First-principles data

## C6H6 adlayer on the Mo/N-terminated β-Mo2N(001) surface, 1.62 nm² cell
RPBE//rev-vdW-DF2 results
remark: not checked against measurements; at best metastable in rev-vdW-DF2; a forced packing, past saturation
coverage-averaged adsorption energy at 3.1/nm², per adsorbate, negative when stable: 0.38 eV
coverage-averaged adsorption energy at 3.7/nm², per adsorbate, negative when stable: 0.96 eV

## an adlayer of AlF on Ir(111), 1.03 nm² cell
optB88-vdW//rev-vdW-DF2 results
remark: not checked against measurements
coverage-averaged adsorption energy at 14.5/nm², per adsorbate, negative when stable: -2.99 eV
coverage-averaged adsorption energy at 15.5/nm², per adsorbate, negative when stable: -2.81 eV

## an adlayer of cod on Rh(211), 1.07 nm² cell, cod: 1,5-cyclooctadiene
rev-vdW-DF2 results
remark: not checked against measurements; a forced packing, past saturation
coverage-averaged adsorption energy at 3.7/nm², per adsorbate, negative when stable: -0.97 eV

## NH3 adsorbed on Mo(321), 1.11 nm² cell
optB88-vdW//rev-vdW-DF2 results
remark: a forced packing, past saturation
coverage-averaged adsorption energy at 10.8/nm², per adsorbate, negative when stable: -0.47 eV

## an adlayer of PF3 on Co(0001), 0.85 nm² cell
r2SCAN+rVV10//rev-vdW-DF2 results
remark: not checked against measurements; its magnetic state may differ from rev-vdW-DF2's
coverage-averaged adsorption energy at 5.9/nm², per adsorbate, negative when stable: -1.43 eV

## layer of adsorbed CO on Si-terminated ZrSi2(021) (lattice parameters c < a < b), 0.92 nm² cell
rev-vdW-DF2 results
remark: not checked against measurements
coverage-averaged adsorption energy at 1.1/nm², per adsorbate, negative when stable: -1.13 eV
coverage-averaged adsorption energy at 4.4/nm², per adsorbate, negative when stable: -1.12 eV
coverage-averaged adsorption energy at 6.6/nm², per adsorbate, negative when stable: -1.10 eV
coverage-averaged adsorption energy at 8.7/nm², per adsorbate, negative when stable: -0.93 eV
coverage-averaged adsorption energy at 10.9/nm², per adsorbate, negative when stable: -0.78 eV

## an adlayer of AlCl on Al/Ir-terminated IrAl(110), 1.02 nm² cell
rev-vdW-DF2 results
remark: not checked against measurements
coverage-averaged adsorption energy at 7.8/nm², per adsorbate, negative when stable: -3.03 eV
coverage-averaged adsorption energy at 8.8/nm², per adsorbate, negative when stable: -2.91 eV

## adlayer of dmbd on Al-terminated RuAl(100), 1.07 nm² cell, dmbd: 2,3-dimethylbutadiene
RPBE//rev-vdW-DF2 results
remark: not checked against measurements
coverage-averaged adsorption energy at 0.9/nm², per adsorbate, negative when stable: -0.90 eV
coverage-averaged adsorption energy at 1.9/nm², per adsorbate, negative when stable: -0.53 eV
coverage-averaged adsorption energy at 2.8/nm², per adsorbate, negative when stable: -0.16 eV

## an adlayer of CO on Ni/Si-terminated NiSi(111), 1.16 nm² cell
optB88-vdW//rev-vdW-DF2 results
remark: not checked against measurements; a forced packing, past saturation
coverage-averaged adsorption energy at 11.2/nm², per adsorbate, negative when stable: -0.73 eV

## Si-terminated hexagonal MoSi2(10-11) with an adsorbed layer of CO, 1.07 nm² cell
r2SCAN+rVV10//rev-vdW-DF2 results
remark: not checked against measurements; the surface itself rearranges; at best metastable in rev-vdW-DF2
coverage-averaged adsorption energy at 13.1/nm², per adsorbate, negative when stable: -0.63 eV

## an adlayer of PhEt on Ru(0001), 1.59 nm² cell, PhEt: ethylbenzene
r2SCAN+rVV10//rev-vdW-DF2 results
remark: not checked against measurements
coverage-averaged adsorption energy at 0.6/nm², per adsorbate, negative when stable: -3.06 eV
coverage-averaged adsorption energy at 1.3/nm², per adsorbate, negative when stable: -2.90 eV
coverage-averaged adsorption energy at 1.9/nm², per adsorbate, negative when stable: -2.75 eV
coverage-averaged adsorption energy at 2.5/nm², per adsorbate, negative when stable: -2.45 eV

## Si-terminated TiSi(210) (unit cell with b < c < a) with an adsorbed layer of CH3, 0.97 nm² cell
r2SCAN+rVV10//rev-vdW-DF2 results
remark: not checked against measurements
coverage-averaged adsorption energy at 1.0/nm², per adsorbate, negative when stable: -1.92 eV

## overlayer of C6H6 on the TiSi2(131) slab terminated by both Si and Ti atoms (Strukturbericht C54, bulk axes a < b < c), 1.84 nm² cell
optB88-vdW//rev-vdW-DF2 results
remark: not checked against measurements
coverage-averaged adsorption energy at 0.5/nm², per adsorbate, negative when stable: -1.43 eV
coverage-averaged adsorption energy at 1.1/nm², per adsorbate, negative when stable: -1.41 eV
coverage-averaged adsorption energy at 1.6/nm², per adsorbate, negative when stable: -1.23 eV
coverage-averaged adsorption energy at 2.2/nm², per adsorbate, negative when stable: -1.12 eV
coverage-averaged adsorption energy at 2.7/nm², per adsorbate, negative when stable: -1.05 eV

## CO/CoSi(100), Co/Si-terminated surface, 1.17 nm² cell
r2SCAN+rVV10//rev-vdW-DF2 results
remark: not checked against measurements; a forced packing, past saturation; the slab's lower magnetic state isn't used
coverage-averaged adsorption energy at 13.7/nm², per adsorbate, negative when stable: -0.99 eV
coverage-averaged adsorption energy at 15.4/nm², per adsorbate, negative when stable: -0.73 eV

## adlayer of vtms on Al-terminated θ-CuAl2(001), 1.46 nm² cell, vtms: vinyltrimethylsilane, SiC5H12
r2SCAN+rVV10//rev-vdW-DF2 results
remark: not checked against measurements
coverage-averaged adsorption energy at 0.7/nm², per adsorbate, negative when stable: -1.71 eV
coverage-averaged adsorption energy at 1.4/nm², per adsorbate, negative when stable: -1.76 eV
coverage-averaged adsorption energy at 2.1/nm², per adsorbate, negative when stable: -1.72 eV
coverage-averaged adsorption energy at 2.7/nm², per adsorbate, negative when stable: -1.75 eV

## NO adlayer on the Si-terminated WSi2(112) surface (tetragonal phase), 1.24 nm² cell
rev-vdW-DF2 results
remark: not checked against measurements; the surface itself rearranges; at best metastable in rev-vdW-DF2
coverage-averaged adsorption energy at 6.4/nm², per adsorbate, negative when stable: -2.65 eV
coverage-averaged adsorption energy at 7.2/nm², per adsorbate, negative when stable: -2.57 eV
coverage-averaged adsorption energy at 9.6/nm², per adsorbate, negative when stable: -2.18 eV

## Si-terminated HfSi(210) (unit cell with b < c < a) with an adsorbed layer of NO, 1.07 nm² cell
rev-vdW-DF2 results
remark: not checked against measurements; at best metastable in rev-vdW-DF2
coverage-averaged adsorption energy at 7.5/nm², per adsorbate, negative when stable: -2.67 eV

## an adlayer of AlF on Al/Ni-terminated NiAl(110), 0.94 nm² cell
rev-vdW-DF2 results
remark: not checked against measurements; the surface itself rearranges
coverage-averaged adsorption energy at 12.8/nm², per adsorbate, negative when stable: -2.16 eV

## NH3 adsorbed on Ru/Si-terminated CsCl-type RuSi(110), 0.97 nm² cell
r2SCAN+rVV10//rev-vdW-DF2 results
remark: not checked against measurements
coverage-averaged adsorption energy at 8.2/nm², per adsorbate, negative when stable: -0.51 eV

## an adlayer of CO on Si-terminated MnP-type RhSi(011) (axes b < a < c), 1.58 nm² cell
optB88-vdW//rev-vdW-DF2 results
remark: not checked against measurements
coverage-averaged adsorption energy at 0.6/nm², per adsorbate, negative when stable: -1.23 eV
coverage-averaged adsorption energy at 2.5/nm², per adsorbate, negative when stable: -1.20 eV
coverage-averaged adsorption energy at 5.1/nm², per adsorbate, negative when stable: -1.21 eV
coverage-averaged adsorption energy at 10.1/nm², per adsorbate, negative when stable: -0.95 eV
coverage-averaged adsorption energy at 10.7/nm², per adsorbate, negative when stable: -0.88 eV
coverage-averaged adsorption energy at 11.4/nm², per adsorbate, negative when stable: -0.82 eV

## AlF/CoAl(110), Al/Co-terminated surface, 0.91 nm² cell
rev-vdW-DF2 results
remark: not checked against measurements; the surface itself rearranges
coverage-averaged adsorption energy at 15.4/nm², per adsorbate, negative when stable: -1.95 eV

## an adlayer of tmeda on Ni-terminated δ-Ni2Si(100) (axes b < a < c), 1.57 nm² cell, tmeda: tetramethylethylenediamine
rev-vdW-DF2 results
remark: not checked against measurements
coverage-averaged adsorption energy at 0.6/nm², per adsorbate, negative when stable: -2.54 eV
coverage-averaged adsorption energy at 1.3/nm², per adsorbate, negative when stable: -2.40 eV
coverage-averaged adsorption energy at 1.9/nm², per adsorbate, negative when stable: -1.67 eV
coverage-averaged adsorption energy at 2.5/nm², per adsorbate, negative when stable: -1.33 eV

## adlayer of C2H4 on Si-terminated IrSi(011) (axes b < a < c), 1.57 nm² cell
optB88-vdW//rev-vdW-DF2 results
remark: not checked against measurements; a forced packing, past saturation; lies above a mixture of thinner and denser layers in rev-vdW-DF2
coverage-averaged adsorption energy at 5.7/nm², per adsorbate, negative when stable: -0.94 eV

## CO/HfN(100), Hf/N-terminated surface, 1.03 nm² cell
r2SCAN+rVV10//rev-vdW-DF2 results
remark: not checked against measurements
coverage-averaged adsorption energy at 11.7/nm², per adsorbate, negative when stable: -1.10 eV
coverage-averaged adsorption energy at 13.6/nm², per adsorbate, negative when stable: -0.97 eV
coverage-averaged adsorption energy at 14.6/nm², per adsorbate, negative when stable: -0.90 eV